- reaction Co(iPr-dad)2* → Co(CH3CH(CH3)NCHCNCH(CH3)CH3)(iPr-dad)* + H* on Co/Si-terminated CoSi(100) precovered with 1.9 N(CH3)2 per nm², 1.56 nm² cell, iPr-dad: 1,4-diisopropyl-1,4-diazabutadiene: harmonic transition-state theory on r²SCAN+rVV10//rev-vdW-DF2 (remark: the same calculation in rev-vdW-DF2 missed its lab check on clean surfaces' barriers; the energy of spin polarization is rev-vdW-DF2's; the slab's lower magnetic state isn't used; may be too fast, as any rise to the separated fragments isn't counted) log10 of the forward rate coefficient in s⁻¹ at 200 °C 8.1, log10 of the forward rate coefficient in s⁻¹ at 300 °C 9.5, log10 of the forward rate coefficient in s⁻¹ at 400 °C 10.5
- the gas-phase abstraction Al(CH3)3 + Br → Al(CH2)(CH3)2 + HBr: ωB97X-D3(BJ) r(C–H) of the reacting bond in the first reactant 1.10 Å, Mayer bond order of the first reactant's reacting carbon–hydrogen bond 0.94, Hirshfeld partial charge on the Al atom of the first reactant 0.59 e, reaction-centre C charge in the first reactant by Hirshfeld partitioning -0.32 e
- amorphous gallium zinc oxide (1:5 Ga:Zn) with one O replaced by F: HISS (remark: a learned potential made the glass; not checked against measurements) standard deviation over sites of the Fermi level, counted upwards from the conduction band minimum, at which the ion takes two electrons and parts into a neutral O vacancy and a distant ion (charge +1) 0.21 eV
- tantalum(III) nitride (space group P6̄2m, hexagonal), vacancy-assisted K migration, Ta-site substitutional–vacancy pair, vacancy also on the Ta site: r2SCAN Bader atomic charge of potassium in the transition-state configuration 0.58 e, transition-state potassium magnetic moment 0 μ_B, saddle-point relaxation volume 7.6 Å³, minimum K-N distance at the transition state 2.33 Å, minimum K-Ta distance at the transition state 2.91 Å
- amorphous InGaZnO₄ surface with 6.9 OH groups per nm², band of the bend of OH bonded to Ga and In (one mode per cell) at the reacting site after the step O-H* + O-SiH2(NHtBu)* → (O)2SiH2* + tBuNH2 (earlier: SiH2(NHtBu)2 binds at O-H and loses NHtBu as tBuNH2), slab model with a cell area of 1.2 nm²: PBEsol (remark: not checked against measurements; one small patch, and a learned potential made the glass; the product may have lower forms) IIR per cell (E ⊥ surface) 63 km/mol
- α-cristobalite SiO₂(101) with a single-silanol density of 4.9 nm⁻², band of the antisymmetric deformation of CH3 bonded to Si (6 modes per cell) at the reacting site before the step O-SiMe3* + SiH(NMe2)3 → O-SiH(NMe2)2* + SiMe3(NMe2) (earlier: SiMe3(NMe2) binds at O-H and loses NMe2 as HNMe2), slab model with a cell area of 1.6 nm²: PBEsol (remark: not checked against measurements; rough, from few k-points) in-plane IR intensity per cell (x + y) 6.0 km/mol
- S-covered Nb(110) at a coverage of 9.8 S atoms/nm², starting from the clean surface, in-plane supercell area: 0.92 nm2: r²SCAN+rVV10 (remark: a rebuilt layer, which a real surface needn't reach) mean Bader charge on the unmodified surface, lifted Nb bonded to 6 added S -0.10 e, final mean Bader charge on lifted surface Nb with 6 bonds to added S 1.40 e, ⟨d_Nb–Nb⟩ of intact back bonds prior to surface modification (lifted surface Nb bearing 6 added S) 2.852 Å, mean Nb–Nb back-bond length after modification (intact bonds, lifted surface Nb bound to 6 added S) 2.980 Å
- In-Zn-O in the amorphous phase (In:Zn at. ratio 1:2), O atom (of a hydroxyl; neighbours Zn at 1.93 Å (which has 4 O), Zn at 2.00 Å (5 O); H at 0.962 Å; 0.96 Å from the defect) at interstitial H (charge -1; as a hydroxyl; nearest metals Zn at 2.4 Å, Zn at 2.5 Å, In at 2.9 Å, Zn at 3.0 Å and In at 3.1 Å): LAK on r²SCAN geometries (remark: such values missed their lab check; a learned potential made the glass; it may ionize in a larger cell; metals trap two of the electrons, and in HSE06 such forms are almost never as stable as charge +1; includes a lasting rearrangement of the glass) ¹⁷O quadrupole coupling C_Q (eQV_zz/h) -7.83 MHz, asymmetry ηQ of the quadrupole coupling tensor 0.23
- ferroelectric orthorhombic hafnium(IV) oxide, nearest-neighbor Va_O–C_O pair, charge +3, spin 1/2, on the O site with 3 Hf at a mean 2.10 Å and the O site with 4 Hf at a mean 2.18 Å, about C1 symmetry, nucleus: O with 4 Hf at 2.12 to 2.32 Å, 2.77 Å from the atom with the most spin: r²SCAN on HSE06 geometries (remark: the electron may be partly the host's own) nuclear quadrupole coupling constant of ¹⁷O 1.00 MHz, Voronoi spin population of the atom 0.036 electrons
- the reaction SiH2CH3* → CH3* + SiH2* on Si-terminated ZrSi2(021) (axes c < a < b): harmonic transition-state theory on r²SCAN+rVV10//rev-vdW-DF2 (remark: the same calculation in rev-vdW-DF2 missed its lab check on barriers; the barrier may be too low, as DFT didn't follow the whole path; a much lower path may exist) log10 of the forward rate coefficient in s⁻¹ at 200 °C -6.8, log10 of the forward rate coefficient in s⁻¹ at 300 °C -3.6, log10 of the forward rate coefficient in s⁻¹ at 400 °C -1.3, log10 of the site-normalized backward rate constant in s⁻¹ at unit coverages, 300 °C -6.2
- beta-Ga2O3 (space group C2/m), Al on Ga's site next to interstitial Li, charge +1, on the Ga site with 6 O at 1.94 to 2.07 Å, atom: Al with 6 O at 1.87 to 1.99 Å, part of the defect: HSE06 ΔSCF on r²SCAN geometries (remark: such values missed their lab check, which had only other elements) Al 2p BE shift referenced to the aluminum-on-gallium defect with charge 0 0.41 eV
- fluorinated alpha-Al₂O₃(0001), 10.2 F/nm², ligand transfer F* + AlCl(CH3)2 → CH3* + AlFCl(CH3), which hands CH3 to a top Al atom (originally bonded to 2 O and 2 F; already with 2 CH3 in place of as many F), in-plane supercell area: 1.37 nm2: r²SCAN+rVV10 (remark: the starting surface has a lower form) QTAIM charge of the reacting F atom in the transition state -0.92 e, QTAIM charge of the reacting C atom in the transition state -0.76 e
- bare Pd(111) slab, N atom (bonded to 2 C and Hf, and to Pd of the surface; one of 3 alike) of intact adsorbed HfCp(NMe2)3, at a coverage of 0.95/nm²: r²SCAN+rVV10 bonded N–C distance 1.47 Å, bonded N–Hf distance 2.17 Å, interatomic distance of the N-Pd bond (adsorbate to substrate) 2.16 Å, vertical offset Δz from the highest non-H atom of the pre-adsorption surface 2.4 Å
- elemental ruthenium (space group P6₃/mmc, hexagonal), cleavage along a (0001) plane doped with Os at Ru sites, 1 Os per 4 primitive in-plane unit cells (planar density 3.95 × 10¹⁴ cm⁻²), electrically neutral cell, fracture plane between layers initially 2.13 Å apart: r²SCAN+rVV10 on r²SCAN geometries (remark: the same calculation in r2SCAN missed its lab check) change in relaxed work of separation per Os atom (bulk-to-surface segregation energy, negative if embrittling) 0.16 eV, relative change in relaxed W_sep vs. the pure crystal 1.6 %
- Si₂H₆* → SiH₃SiH₂* + H* on the Ni/Si-terminated NiSi(010) surface (lattice parameters b < a < c): rev-vdW-DF2 (remark: this method missed its lab check; further bonds break past the saddle) transition-state energy referenced to the vapour-phase reactant -1.31 eV
- amorphous In-Ga-Zn oxide (In:Ga:Zn = 3:1:2), Zn atom (bonded to 4 O; 2.92 Å from the defect) at interstitial H (charge -1; as H on metal; nearest metals In at 1.8 Å, Zn at 2.0 Å, Ga at 2.7 Å, In at 2.8 Å and Zn at 2.9 Å): HSE06 on r²SCAN geometries (remark: such values missed their lab check; a learned potential made the glass; usually not the lowest form at this charge; includes a lasting rearrangement of the glass; the sign means little, as η is near 1) C_Q(⁶⁷Zn) -22.3 MHz
- H-terminated Ge(111) (one H per surface Ge atom), etch step (*Ge)Ge(OH)3 + H2O(g) + NH3(g) → *GeH + Ge(OH)4(g) + NH3(g) (H2O breaking the last Ge-Ge back bond, with NH3 as the proton's relay; once the site has reacted with 2 H2O), lateral cell size: 1.25 nm²: r²SCAN+rVV10 (remark: may include the relief of strain in an etched pit) r(Ge–H) (newly formed bond, product) 1.53 Å
- amorphous indium gallium zinc oxide with an atomic ratio of In:Ga:Zn = 4:1:1, Ga atom (neighbours O at 1.89, 1.91, 1.93 and 2.05 Å; nearest metal Ga at 2.86 Å; 1.9 Å from the defect) with the most spin in its sphere at an O vacancy with one H 2.0 Å away (charge 0; as H on metal; the missing O was bonded to 3 In and 1 Zn; the metals nearest to the vacant site are In at 1.9 Å, Ga at 1.9 Å, In at 2.5 Å, In at 3.0 Å and Zn at 3.0 Å): LAK on r²SCAN geometries (remark: a learned potential made the glass; the structure isn't a minimum in HSE06; it may ionize in a larger cell; this form is never the stable one in HSE06) integrated s spin density within the atom's PAW sphere 0.061 electrons, p component of the local spin magnetization in the PAW sphere 0.080 electrons, on-site d spin population (PAW sphere) 0.010 electrons
- In-Ga-O in the amorphous phase (In:Ga at. ratio 1:2), In atom (bonded to 6 O; 3.01 Å from the defect) at interstitial H (charge +1; as a hydroxyl; nearest metals Ga at 2.4 Å, In at 2.8 Å, Ga at 2.8 Å, In at 3.0 Å and Ga at 3.1 Å): r2SCAN (remark: not checked against measurements; a learned potential made the glass; without the cell's charged background, about 0.2 eV higher per unit of positive charge; with the core hole its sign may differ) initial-state indium 1s core-electron binding energy minus its mean value in the film without defects 0.21 eV, initial-state indium 1s core-electron binding energy minus that of the same atom without the defect 0.25 eV
- H_i in a-InGaSnZnO (In:Ga:Sn:Zn = 2:1:1:2), mean of 3 sites with 2 Zn coordinating the site, EF at the conduction band bottom, against ½H₂: HSE06 (remark: a learned potential made the glass; not checked against measurements) defect formation energy ΔEf(q = -1) with q = -1 limited to hydride geometries 1.51 eV
- B–O bond cleavage in B(OH)₂-OSi(OH)₃ (a borosilicate glass cluster model) by HF in aqueous solution, associative pathway, 4 additional explicit waters, etchant concentration 1 mol/L: ωB97M-V/SMD//B3LYP-D4 (remark: this method missed its lab check) ΔE‡_elec(gas) contribution to ΔG‡ (25 °C) -35.3 kJ mol⁻¹, continuum solvation correction ΔΔG_solv to the free-energy barrier at 25 °C 7.8 kJ mol⁻¹, zero-point energy contribution to the Gibbs free energy of activation at 25 °C 14.4 kJ mol⁻¹, thermal enthalpy term in the activation free energy at 25 °C -5.6 kJ mol⁻¹, −TΔS contribution to ΔG‡ at 25 °C 68.3 kJ mol⁻¹
- perovskite-phase SrHfO₃ with Sn occupying 4 of the Hf sites in 8 formula units, single stress-free SQS cell, P1̄: DD-PBE0 on r²SCAN+rVV10 geometries (remark: not checked against measurements) theoretical energy band gap 5.58 eV
- amorphous Hf0.5Zr0.5O2 on amorphous SiO2, O atom (bonded to 1 H at 0.96 Å, 1 Si at 1.68 Å and 1 Hf at 2.24 Å; bonded to the added H; 1.6 Å into the amorphous SiO2 from the interface) at interstitial H (charge +1; 2.0 Å into the amorphous SiO2 from the interface) in a stack: PBEsol ΔSCF on HSE06 geometries (remark: atoms' shifts narrowly missed their lab check; one small model of the interface; includes this model's interface dipole; not converged with the cell's size) O 1s core-electron binding energy shift (ΔCEBE), zeroed at the interior average of the amorphous Hf₀.₅Zr₀.₅O₂ film without the defect 3.56 eV, initial-state (IS) core-level shift ΔEIS of O 1s, with the mean binding energy inside the defect-free amorphous Hf₀.₅Zr₀.₅O₂ taken as zero 1.83 eV
- MFM capacitor at V = 0 (film: Pca21 Hf₀.₅Zr₀.₅O₂ (001), both electrodes: TiN (111) with Ti termination), 8 cation planes thick, ordered alloy, rock-salt TiN strained to fit the film, abrupt single-domain model, polarization counted from cubic fluorite, with 1/2 O added and 1/2 H added for each outermost cation at its top interface, polarized away from the top interface: RPBE on r²SCAN+rVV10 geometries (remark: the same calculation in HSE06 missed its lab check; the film became distorted at an interface) electron barrier Φe at the interface with negative bound polarization charge 0.69 eV, electron Schottky barrier height with polarization pointing toward the interface 0.29 eV, hole barrier height for polarization directed away from the interface 3.43 eV, hole barrier height for polarization directed toward the interface 3.84 eV
- amorphous In-Ga oxide (In:Ga = 1:5), O atom (of a hydroxyl; neighbours Ga at 1.85 Å (which has 4 O), In at 2.12 Å (6 O); H at 1.019 Å; 1.02 Å from the defect) at interstitial H (charge +1; as a hydroxyl; nearest metals Ga at 2.4 Å, Ga at 2.5 Å, In at 2.5 Å, Ga at 2.7 Å and Ga at 3.3 Å), 1 eV broadening, energy scale calibrated to ZnO's measured peak: LAK with a full core hole on r²SCAN geometries (remark: such values missed their lab check; a learned potential made the glass) O K-edge absorption threshold (taken at a cross-section of 0.25 Mb) 533.41 eV, intensity-weighted mean energy of the O K-edge absorption (528–548 eV) 539.78 eV, O K-edge XAS peak position (1st of 2 peaks) 539.7 eV, O K-edge XAS peak position (peak 2 of 2) 545.0 eV
- gaseous Fe(O2CH), name: (formato)iron: binary-encounter-Bethe (BEB) theory on G0W0 levels//ωB97X-D3(BJ) (remark: not checked against measurements; a ground state's spin is unsure) total electron ionization cross section at 50 eV 7.89 Å², total electron ionization cross section at 70 eV 8.62 Å², total electron ionization cross section at 100 eV 8.77 Å², total electron ionization cross section at 200 eV 7.64 Å², total electron ionization cross section at 500 eV 4.93 Å², total electron ionization cross section at 1000 eV 3.13 Å²
- α-PbO₂-structured TiO₂ with 4 Zn_Ti and 8 Ta_Ti substitutions in 12 formula units, most stable configuration found, cell and ions fully relaxed, P1̄ symmetry: r²SCAN+rVV10 (remark: not checked against measurements; the α-PbO2-type cell's phonons weren't tested) average Ta bond length 1.967 Å, effective coordination number of Ta 5.5, average Zn bond length 2.087 Å, effective coordination number of Zn 5.7
- initially unpassivated 4H-SiC(112̄0) with 7.5 nm⁻² adsorbed F, removal of one surface atom as SiF(g), in-plane supercell area: 1.07 nm2: r²SCAN+rVV10 (remark: not checked against measurements; an upper bound) minimum removal energy over the sites sampled, any ligands coming from the surface 5.19 eV
- orthorhombic perovskite lead(II) zirconate (space group Pbam, orthorhombic), point defect Cr_Zr: r²SCAN with HSE06 band edges (remark: a further charge may be stable; this method missed its lab check) maximum stable charge state 2 e
- beta-trisilicon tetranitride, nearest-neighbor Ge_Si–Ge_Si pair, charge -1, spin 1/2, about C1 symmetry, nucleus: Si with 4 N at 1.73 to 1.74 Å, 4.51 Å from the atom with the most spin: DD-PBE0 on HSE06 geometries (remark: this charge is never the stable one; the isotropic part lacks core polarization) Fermi-contact hyperfine coupling a for silicon-29 -20.5 MHz, ²⁹Si anisotropic hyperfine parameter b (with A∥ = a + 2b) -1.03 MHz
- ferroelectric Pca2_1 ZrO₂(001) film sandwiched between W(110) electrodes under short-circuit conditions, 8 cation planes thick, bcc W strained to fit the film, abrupt single-domain model, polarization counted from cubic fluorite, with 1/2 O added and 1/2 H added for each outermost cation at its top interface, polarized toward the top interface: PBEsol on r²SCAN+rVV10 geometries (remark: not checked against measurements) out-of-plane internal field E_int in the film (positive if parallel to the polarization) -1.0 MV/cm
- amorphous indium gallium zinc oxide with an atomic ratio of In:Ga:Zn = 1:4:1, O atom (bonded to 2 In and 1 Ga; 2.70 Å from the defect) at interstitial H (charge -1; as H on metal; nearest metals Ga at 1.6 Å, Zn at 1.8 Å, Ga at 2.8 Å, Ga at 2.9 Å and In at 3.1 Å): LAK on r²SCAN geometries (remark: such values missed their lab check; a learned potential made the glass; usually not the lowest form at this charge; includes a lasting rearrangement of the glass) ¹⁷O quadrupole coupling C_Q (eQV_zz/h) 4.80 MHz